Simulation summary

With DFT (LDA), we obtain for rhombohedral CaRhH6 (R-3m) (remark: doubtful: it includes the strain energy of another functional's geometry) a formation energy from the elements of -0.42 eV atom⁻¹.
Calculations on hexagonal Ca3Mg3In2Ga (P-62m) with hybrid DFT (HSE06) yield a formation energy from the elements of -0.37 eV atom⁻¹.
Calculations on HgGaSSe (P63mc) with r2SCAN+D3(BJ) yield a formation energy from the elements of -0.28 eV atom⁻¹.
Calculations on orthorhombic Lu5TiZn6 (Immm) with DFT (r2SCAN) yield a formation energy from the elements of -0.33 eV atom⁻¹.
With DFT (PBEsol), we obtain for L12 PtCo3 a formation energy from the elements of -0.04 eV atom⁻¹.
With WC, we obtain for tetragonal HfCrAu6 (P4/mmm) (remark: not the ground state; doubtful: it includes the strain energy of another functional's geometry) a formation energy from the elements of -0.09 eV atom⁻¹.
Calculations on tetragonal MgInSnSb (P4mm) with DFT (PBEsol) yield a formation energy from the elements of -0.08 eV atom⁻¹.
With PET-MAD-S 1.6 (machine-learned potential), we obtain for hexagonal YZn2Al (P63/mmc) a formation energy from the elements of -0.44 eV atom⁻¹.
Calculations on Pb2HfSnO6 (P4/mmm) with DFT (r2SCAN) yield a formation energy from the elements of -2.21 eV atom⁻¹.
Calculations on orthorhombic SrHgF4 (Cmcm) with SOGGA (remark: doubtful: it includes the strain energy of another functional's geometry) yield a formation energy from the elements of -2.52 eV atom⁻¹.
With AM05, we obtain for monoclinic Ca2AgBiTe4 (P2/m) a formation energy from the elements of -0.79 eV atom⁻¹.
Calculations on orthorhombic TaWMoCo5 (Amm2) with optB88-vdW (remark: doubtful: it includes the strain energy of another functional's geometry) yield a formation energy from the elements of -0.04 eV atom⁻¹.
Calculations on rhombohedral MgMn6Se5Te2 (R3m) with PET-OMat-S (machine-learned potential) yield a formation energy from the elements of -0.39 eV atom⁻¹.
Calculations on BaIr2Ga5 (Immm) with hybrid DFT (HSE06) (remark: doubtful: it includes the strain energy of another functional's geometry) yield a formation energy from the elements of -0.59 eV atom⁻¹.
With DFT (r2SCAN), we obtain for monoclinic Mo4Pd4AgAu3 (C2) (remark: doubtful: it includes the strain energy of another functional's geometry) a formation energy from the elements of 0.14 eV atom⁻¹.
Calculations on tetragonal ordered In0.5Al0.5Ni (P4/mmm) with DFT (LDA) yield a formation energy from the elements of -0.43 eV atom⁻¹.
Calculations on Pb2CdSnS4 (Imm2) with PET-MAD-S 1.6 (machine-learned potential) yield a formation energy from the elements of -0.61 eV atom⁻¹.
With DFT (LDA), we obtain for monoclinic Y3ScIn4O12 (Pm) (remark: doubtful: it includes the strain energy of another functional's geometry) a formation energy from the elements of -2.80 eV atom⁻¹.
Calculations on ZrNi4Zn2Ge (P4/mmm) with AM05 yield a formation energy from the elements of -0.34 eV atom⁻¹.
Calculations on rhombohedral Y3ScO6 (R3) with r2SCAN+D3(BJ)-ATM yield a formation energy from the elements of -3.87 eV atom⁻¹.
With SOGGA, we obtain for tetragonal HfPt2 (I4/mmm) a formation energy from the elements of -1.01 eV atom⁻¹.
With DFT (LDA), we obtain for trigonal Zr2SnSSe5 (P3m1) (remark: doubtful: it includes the strain energy of another functional's geometry) a formation energy from the elements of -1.06 eV atom⁻¹.
With DFT (PBEsol), we obtain for Pd2Au2In3Sn (Pmm2) a formation energy from the elements of -0.35 eV atom⁻¹.
Calculations on rhombohedral In7As3Sb4 (R3) with SOGGA11 (remark: doubtful: it includes the strain energy of another functional's geometry) yield a formation energy from the elements of -0.04 eV atom⁻¹.
Measurements on NaAlSiO4 (phase not stated) find a formation enthalpy of -2092.8 kJ/mol (298 K). With SevenNet-0+D3(BJ) (machine-learned potential), we obtain for tetragonal NaAlSiO4 (I-4) a formation energy from the elements of -2.82 eV atom⁻¹.
Calculations on tetragonal HfAg8 (I4/mmm) with r2SCAN-L yield a formation energy from the elements of 0.09 eV atom⁻¹.
Calculations on tetragonal LaRhAuGa2 (P4/nmm) with MACE-MPA-0 (machine-learned potential) yield a formation energy from the elements of -0.76 eV atom⁻¹.
Calculations on orthorhombic UWB4 (Cmmm) with DFT (r2SCAN) (remark: doubtful: the cells may be in different spin or electronic states, so their differences needn't come from the stated change) yield a formation energy from the elements of -0.54 eV atom⁻¹.
With hybrid DFT (HSE06), we obtain for orthorhombic AgZnGa2 (Cmcm) a formation energy from the elements of 0.07 eV atom⁻¹.
Calculations on tetragonal VNbMoRu3 (P4mm) with DFT (LDA) (remark: doubtful: it includes the strain energy of another functional's geometry) yield a formation energy from the elements of -0.07 eV atom⁻¹.
Calculations on cubic Ti6Ga2C (Fm-3m) with optPBE-vdW yield a formation energy from the elements of -0.46 eV atom⁻¹.
With MACE-MPA-0 (machine-learned potential), we obtain for tetragonal HfTiCoSi2 (I-4m2) a formation energy from the elements of -0.38 eV atom⁻¹.